Computed values

Task: estimate the SOGGA result for a neutral In vacancy (site 4 of 4) in In4Ga2P3Sb3 (P1) (36-atom cell, from the pure elements) (remark: doubtful: it includes the strain energy of another functional's geometry).
Answer: formation energy 1.45 eV

Task: estimate the r2SCAN result for a neutral Au-site vacancy in orthorhombic La5Ru2Au (Fmmm) (32 atoms per supercell, pure elements as reference).
Answer: formation energy 2.35 eV